Calculated properties

formula & case & method & remark & result \\
\hline
a free-standing (111) film of 2 cation layers cut from polar orthorhombic (Pca21) HfO2 & polar axis c, with 4 H2O taken up on each face per 45 Å² cell & r2SCAN+rVV10 & not checked against measurements & ECoN in cation layer 1 (numbered from the positive face of the polarization) 6.4; ECoN in cation layer 2 (numbered from the positive face of the polarization) 6.5 \\
slab model of the monoclinic Hf$_{0.5}$Zr$_{0.5}$O$_2$ (001) surface (P21/c, free-standing, 4 cation layers) & layered Hf/Zr ordering, 2 adsorbed H$_2$O per face, 27 Å² surface cell & r2SCAN+rVV10 & not checked against measurements; sensitive to the arrangement of H & effective coordination number in cation layer 1, counted from the surface with the higher vacuum level 6.6; effective coordination number in cation layer 2, counted from the surface with the higher vacuum level 6.7; effective coordination number in cation layer 3, counted from the surface with the higher vacuum level 6.7; effective coordination number in cation layer 4, counted from the surface with the higher vacuum level 6.6 \\
a free-standing (101) film of 4 cation layers cut from anatase (I41/amd) TiO2 & 2×1 cell, with 2 × (O added as a peroxide) on each face per 39 Å² cell & r2SCAN+rVV10 & not checked against measurements & cation layer 1 effective coordination number (layers numbered from the surface, mean of top and bottom) 6.2; cation layer 2 effective coordination number (layers numbered from the surface, mean of top and bottom) 5.9 \\
freestanding ZrO$_2$ membrane with (100) faces and 6 cation layers, derived from the tetragonal P42/nmc polymorph & indices defined for lattice constants 3.6, 3.6, 5.2 Å, nothing adsorbed & r2SCAN+rVV10 & not checked against measurements; the film left that phase as it relaxed, and what it became depends on the search & cation layer 1 effective coordination number (layers numbered from the surface, mean of top and bottom) 5.6; cation layer 2 effective coordination number (layers numbered from the surface, mean of top and bottom) 6.5; cation layer 3 effective coordination number (layers numbered from the surface, mean of top and bottom) 6.4 \\
substrate-free alpha-Al$_2$O$_3$ film (R$\bar{3}$c corundum) with (11$\bar{2}$0) orientation and 6 layers of cations & 1 O removed from each face of the 36 Å² slab cell with 2 F added for each one, indexed using cell edges of 4.8, 4.8 and 13.0 Å & r2SCAN+rVV10 & not checked against measurements & cation layer 1 effective coordination number (layers numbered from the surface, mean of top and bottom) 5.3; cation layer 2 effective coordination number (layers numbered from the surface, mean of top and bottom) 5.8; cation layer 3 effective coordination number (layers numbered from the surface, mean of top and bottom) 5.8 \\
freestanding 6-cation-layer (100) slab cleaved from bulk C2/m β-Ga$_2$O$_3$ & indexed with a = 12.2 Å, b = 3.0 Å, c = 5.8 Å, (2×1) surface cell, unpassivated & r2SCAN+rVV10 & not checked against measurements & cation layer 1 effective coordination number (layers numbered from the surface, mean of top and bottom) 4.5; cation layer 2 effective coordination number (layers numbered from the surface, mean of top and bottom) 4.9; cation layer 3 effective coordination number (layers numbered from the surface, mean of top and bottom) 4.9 \\
isolated ZnO(11$\bar{2}$0) slab of 10 cation planes built from the P6_3mc wurtzite phase & clean surface & r2SCAN+rVV10 & not checked against measurements & cation layer 1 effective coordination number (layers numbered from the surface, mean of top and bottom) 3.0; cation layer 2 effective coordination number (layers numbered from the surface, mean of top and bottom) 4.0; cation layer 3 effective coordination number (layers numbered from the surface, mean of top and bottom) 4.0; cation layer 4 effective coordination number (layers numbered from the surface, mean of top and bottom) 4.0; cation layer 5 effective coordination number (layers numbered from the surface, mean of top and bottom) 4.0 \\
free-standing GeO$_2$(100) thin film (rutile, P42/mnm, 10 cation layers) & clean surface & r2SCAN+rVV10 & not checked against measurements & cation layer 1 effective coordination number (layers numbered from the surface, mean of top and bottom) 4.8; cation layer 2 effective coordination number (layers numbered from the surface, mean of top and bottom) 6.0; cation layer 3 effective coordination number (layers numbered from the surface, mean of top and bottom) 6.0; cation layer 4 effective coordination number (layers numbered from the surface, mean of top and bottom) 6.0; cation layer 5 effective coordination number (layers numbered from the surface, mean of top and bottom) 6.0 \\
a free-standing (100) film of 8 cation layers cut from rock salt (Fm-3m) MgO & 2×2 cell, with 4 H2O taken up on each face per 35 Å² cell & r2SCAN+rVV10 & not checked against measurements & cation layer 1 effective coordination number (layers numbered from the surface, mean of top and bottom) 5.8; cation layer 2 effective coordination number (layers numbered from the surface, mean of top and bottom) 5.9; cation layer 3 effective coordination number (layers numbered from the surface, mean of top and bottom) 6.0; cation layer 4 effective coordination number (layers numbered from the surface, mean of top and bottom) 6.0 \\
free-standing SnO$_2$(100) thin film (rutile, P42/mnm, 6 cation layers) & under -2% biaxial strain, clean surfaces & r2SCAN+rVV10 & not checked against measurements & cation layer 1 effective coordination number (layers numbered from the surface, mean of top and bottom) 4.9; cation layer 2 effective coordination number (layers numbered from the surface, mean of top and bottom) 6.0; cation layer 3 effective coordination number (layers numbered from the surface, mean of top and bottom) 6.0 \\
a free-standing (111) film of 5 cation layers cut from cubic (fluorite, Fm-3m) CeO2 & with 1 H2O taken up on each face per 51 Å² cell & r2SCAN+rVV10 & not checked against measurements & cation layer 1 effective coordination number (layers numbered from the surface, mean of top and bottom) 7.1; cation layer 2 effective coordination number (layers numbered from the surface, mean of top and bottom) 8.0; cation layer 3 effective coordination number (layers numbered from the surface, mean of top and bottom) 8.0 \\